1. cation-deficient wurtzite Al0.75Sc0.25N with 2.08% of cation sites vacant to compensate Ge on 6.25% of cation sites, σ = 0, monodomain, single SQS configuration, Al32Sc12Ge3N48: r²SCAN+rVV10 clamped-ion piezoelectric constant e33 -0.51 C/m2, internal-strain contribution to the piezoelectric constant e33 2.67 C/m2, clamped-ion elastic stiffness constant c33 394 GPa
2. polar o-Hf0.5Zr0.5O2 with 6.25% of the cations replaced by Mg and 3.12% of the O sites left vacant as compensation, film orientation (001), biaxial strain -2%, alloy model: one Hf15Zr15Mg2O62 SQS, domain state: single, tensor axes: 1 = long axis, 3 = P direction from the fluorite reference: r²SCAN+rVV10 clamped-ion piezoelectric constant e33 0.56 C/m2, internal-strain contribution to the piezoelectric constant e33 -0.44 C/m2, clamped-ion elastic stiffness constant c33 464 GPa
3. wurtzite AlN with In on 16.7% of the cation sites, (0001) film at -3% biaxial strain, one quasi-random Al40In8N48 cell, single domain: r²SCAN+rVV10 clamped-ion piezoelectric constant e33 -0.66 C/m2, internal-strain contribution to the piezoelectric constant e33 1.57 C/m2, clamped-ion elastic stiffness constant c33 512 GPa
4. cation-deficient wurtzite AlN with 6.25% of cation sites vacant to compensate Hf on 18.8% of cation sites, σ = 0, monodomain, single SQS configuration, Al36Hf9N48: r²SCAN+rVV10 clamped-ion piezoelectric constant e33 -0.40 C/m2, internal-strain contribution to the piezoelectric constant e33 3.30 C/m2, clamped-ion elastic stiffness constant c33 412 GPa
5. Pca2_1 Hf0.5Zr0.5O2:(Al,Ge) with 6.25% Al and 3.12% Ge on the cation sublattice and 1.56% charge-compensating V_O on the O sublattice, fully relaxed, one Zr15Hf14Al2GeO63 special quasirandom structure (SQS), single-domain, x_1 along the long axis and x_3 along P, with P referenced to fluorite: r²SCAN+rVV10 clamped-ion piezoelectric constant e33 0.52 C/m2, internal-strain contribution to the piezoelectric constant e33 -2.19 C/m2, clamped-ion elastic stiffness constant c33 452 GPa
6. wurtzite GaN with B on 16.7% of the cation sites, (0001) film at 0% biaxial strain, one quasi-random Ga40B8N48 cell, single domain: r²SCAN+rVV10 (remark: functionals disagree widely) clamped-ion piezoelectric constant e33 -0.90 C/m2, internal-strain contribution to the piezoelectric constant e33 0.87 C/m2
7. wurtzite AlN containing 8.33 at.% lutetium relative to total cations, (0001) film, equibiaxial strain +3%, one SQS realization (Al44Lu4N48), single polarization domain: r²SCAN+rVV10 clamped-ion piezoelectric constant e33 -0.28 C/m2, internal-strain contribution to the piezoelectric constant e33 2.67 C/m2, clamped-ion elastic stiffness constant c33 392 GPa
8. polar orthorhombic (Pca21) HfO2 with Gd on 6.25% of the cation sites and compensating vacancies on 1.56% of the O sites, (001) film at -3% biaxial strain, one quasi-random Hf30Gd2O63 cell, single domain, axis 1 the long one and 3 along the polarization as counted from fluorite: r²SCAN+rVV10 (remark: functionals disagree widely) clamped-ion piezoelectric constant e33 0.64 C/m2, internal-strain contribution to the piezoelectric constant e33 -1.35 C/m2
9. wz-ZnO with Mg on 50% of all cation sites, ordered into alternate cation layers along c, Zn24Mg24O48 periodic cell, no epitaxial constraint, relaxed lattice, free of domain walls: r²SCAN+rVV10 clamped-ion piezoelectric constant e33 -0.36 C/m2, internal-strain contribution to the piezoelectric constant e33 1.92 C/m2, clamped-ion elastic stiffness constant c33 282 GPa
10. polar o-Hf0.5Zr0.5O2 with 3.12% of the cations replaced by Zn and 1.56% of the O sites left vacant as compensation, film orientation (111), biaxial strain -2%, alloy model: one Zr16Hf15ZnO63 SQS, domain state: single, tensor axes: 1 = long axis, 3 = P direction from the fluorite reference: r²SCAN+rVV10 clamped-ion piezoelectric constant e33 0.60 C/m2, internal-strain contribution to the piezoelectric constant e33 -2.52 C/m2, clamped-ion elastic stiffness constant c33 451 GPa
11. polar orthorhombic (Pca21) ZrO2 with Ce on 6.25% of the cation sites, (111) film at +3% biaxial strain, one quasi-random Zr30Ce2O64 cell, single domain, axis 1 the long one and 3 along the polarization as counted from fluorite: r²SCAN+rVV10 clamped-ion piezoelectric constant e33 0.60 C/m2, internal-strain contribution to the piezoelectric constant e33 -2.87 C/m2, clamped-ion elastic stiffness constant c33 401 GPa
12. wurtzite GaN containing 41.7 at.% scandium relative to total cations, (0001) film, equibiaxial strain -2%, one SQS realization (Ga28Sc20N48), single polarization domain: r²SCAN+rVV10 clamped-ion piezoelectric constant e33 -0.99 C/m2, internal-strain contribution to the piezoelectric constant e33 2.23 C/m2, clamped-ion elastic stiffness constant c33 361 GPa
13. w-Zn0.67Mg0.33O containing uncompensated V_O at 2.08% of the O sites, σ = 0, monodomain, single SQS configuration, Zn32Mg16O47: r²SCAN+rVV10 clamped-ion piezoelectric constant e33 -0.49 C/m2, internal-strain contribution to the piezoelectric constant e33 1.89 C/m2, clamped-ion elastic stiffness constant c33 292 GPa
14. wurtzite AlN containing 33.3 at.% yttrium relative to total cations, (0001) film, equibiaxial strain +1%, one SQS realization (Al32Y16N48), single polarization domain: r²SCAN+rVV10 clamped-ion piezoelectric constant e33 -0.46 C/m2, internal-strain contribution to the piezoelectric constant e33 2.71 C/m2, clamped-ion elastic stiffness constant c33 345 GPa
15. wurtzite GaN containing 4.17 at.% antimony relative to total cations, σ = 0, monodomain, single SQS configuration, Ga46Sb2N48: r²SCAN+rVV10 (remark: functionals disagree widely) clamped-ion piezoelectric constant e33 -0.92 C/m2, internal-strain contribution to the piezoelectric constant e33 1.21 C/m2
16. wurtzite GaN:Be (12.5% of cation sites) with compensating N vacancies (4.17% of N sites), σ = 0, monodomain, single SQS configuration, Ga42Be6N46: r²SCAN+rVV10 clamped-ion piezoelectric constant e33 -0.76 C/m2, internal-strain contribution to the piezoelectric constant e33 1.50 C/m2, clamped-ion elastic stiffness constant c33 442 GPa
17. wurtzite GaN with B on 4.17% of the cation sites, (0001) film at -2% biaxial strain, one quasi-random Ga46B2N48 cell, single domain: r²SCAN+rVV10 clamped-ion piezoelectric constant e33 -0.93 C/m2, internal-strain contribution to the piezoelectric constant e33 1.43 C/m2, clamped-ion elastic stiffness constant c33 516 GPa
18. ZrO2 (Pca2₁), coherently strained (101) film, +2% biaxial, single ferroelectric domain, 1-axis long, 3-axis parallel to the fluorite-referenced polarization: r²SCAN+rVV10 clamped-ion piezoelectric constant e33 0.64 C/m2, internal-strain contribution to the piezoelectric constant e33 -2.35 C/m2, clamped-ion elastic stiffness constant c33 413 GPa
19. wurtzite Al0.67Sc0.33N containing 12.5 at.% indium relative to total cations, σ = 0, monodomain, single SQS configuration, Al26Sc16In6N48: r²SCAN+rVV10 clamped-ion piezoelectric constant e33 -0.58 C/m2, internal-strain contribution to the piezoelectric constant e33 2.93 C/m2, clamped-ion elastic stiffness constant c33 351 GPa
20. polar orthorhombic (Pca21) ZrO2 with uncompensated vacancies on 3.12% of the O sites, (001) film at -2% biaxial strain, Zr32O62 cell, single domain, axis 1 the long one and 3 along the polarization as counted from fluorite: r²SCAN+rVV10 clamped-ion piezoelectric constant e33 0.71 C/m2, internal-strain contribution to the piezoelectric constant e33 -2.14 C/m2, clamped-ion elastic stiffness constant c33 419 GPa
21. wurtzite AlN containing 50 at.% erbium relative to total cations, σ = 0, monodomain, single SQS configuration, Al24Er24N48: r²SCAN+rVV10 clamped-ion piezoelectric constant e33 -0.45 C/m2, internal-strain contribution to the piezoelectric constant e33 3.09 C/m2, clamped-ion elastic stiffness constant c33 326 GPa
22. wurtzite GaN with Ca on 25% of the cation sites and Ta on 12.5% of the cation sites, stress-free, one quasi-random Ga30Ca12Ta6N48 cell, single domain: r²SCAN+rVV10 (remark: functionals disagree widely) clamped-ion piezoelectric constant e33 -0.76 C/m2, internal-strain contribution to the piezoelectric constant e33 1.03 C/m2
23. wurtzite AlN with Sc on 33.3% of the cation sites, with the dopants filling whole columns along c, stress-free, Al32Sc16N48 cell, single domain: r²SCAN+rVV10 clamped-ion piezoelectric constant e33 -0.49 C/m2, internal-strain contribution to the piezoelectric constant e33 2.90 C/m2, clamped-ion elastic stiffness constant c33 367 GPa
24. lithium- and silicon-codoped wurtzite AlN, with 2.08% and 4.17% of cation sites occupied, respectively, σ = 0, monodomain, single SQS configuration, Al45Si2LiN48: r²SCAN+rVV10 clamped-ion piezoelectric constant e33 -0.43 C/m2, internal-strain contribution to the piezoelectric constant e33 1.95 C/m2, clamped-ion elastic stiffness constant c33 475 GPa
25. magnesium- and titanium-codoped wurtzite Al0.67Sc0.33N, with 8.33% and 8.33% of cation sites occupied, respectively, σ = 0, monodomain, single SQS configuration, Al24Sc16Ti4Mg4N48: r²SCAN+rVV10 (remark: functionals disagree widely) clamped-ion piezoelectric constant e33 -0.49 C/m2, internal-strain contribution to the piezoelectric constant e33 3.79 C/m2
26. Ce-doped polar orthorhombic ZrO2 (Pca2₁) with Ce on 12.5% of cation sites, film orientation (111), biaxial strain 0%, alloy model: one Zr28Ce4O64 SQS, domain state: single, tensor axes: 1 = long axis, 3 = P direction from the fluorite reference: r²SCAN+rVV10 clamped-ion piezoelectric constant e33 0.65 C/m2, internal-strain contribution to the piezoelectric constant e33 -2.40 C/m2, clamped-ion elastic stiffness constant c33 411 GPa
27. wurtzite Al0.67Sc0.33N with Be on 6.25% of the cation sites and compensating vacancies on 2.08% of the N sites, stress-free, one quasi-random Al29Sc16Be3N47 cell, single domain: r²SCAN+rVV10 clamped-ion piezoelectric constant e33 -0.49 C/m2, internal-strain contribution to the piezoelectric constant e33 3.06 C/m2, clamped-ion elastic stiffness constant c33 360 GPa
28. wurtzite AlN containing 8.33 at.% gadolinium relative to total cations, (0001) film, equibiaxial strain +2%, one SQS realization (Al44Gd4N48), single polarization domain: r²SCAN+rVV10 clamped-ion piezoelectric constant e33 -0.37 C/m2, internal-strain contribution to the piezoelectric constant e33 2.39 C/m2, clamped-ion elastic stiffness constant c33 406 GPa
29. wurtzite AlN with Li on 12.5% of the cation sites and Hf on 25% of the cation sites, stress-free, one quasi-random Al30Hf12Li6N48 cell, single domain: r²SCAN+rVV10 clamped-ion piezoelectric constant e33 -0.37 C/m2, internal-strain contribution to the piezoelectric constant e33 3.69 C/m2, clamped-ion elastic stiffness constant c33 378 GPa
30. wurtzite Al0.75Sc0.25N containing 25 at.% gallium relative to total cations, σ = 0, monodomain, single SQS configuration, Al24Sc12Ga12N48: r²SCAN+rVV10 clamped-ion piezoelectric constant e33 -0.64 C/m2, internal-strain contribution to the piezoelectric constant e33 2.56 C/m2, clamped-ion elastic stiffness constant c33 391 GPa
31. polar o-ZrO2 with 3.12% of the cations replaced by Sr and 1.56% of the O sites left vacant as compensation, film orientation (111), biaxial strain +2%, alloy model: one Zr31SrO63 SQS, domain state: single, tensor axes: 1 = long axis, 3 = P direction from the fluorite reference: r²SCAN+rVV10 clamped-ion piezoelectric constant e33 0.60 C/m2, internal-strain contribution to the piezoelectric constant e33 -2.03 C/m2, clamped-ion elastic stiffness constant c33 399 GPa
32. polar o-ZrO2 with 6.25% of the cations replaced by Pr and 1.56% of the O sites left vacant as compensation, fully relaxed, one Zr30Pr2O63 special quasirandom structure (SQS), single-domain, x_1 along the long axis and x_3 along P, with P referenced to fluorite: r²SCAN+rVV10 clamped-ion piezoelectric constant e33 0.61 C/m2, internal-strain contribution to the piezoelectric constant e33 -2.35 C/m2, clamped-ion elastic stiffness constant c33 410 GPa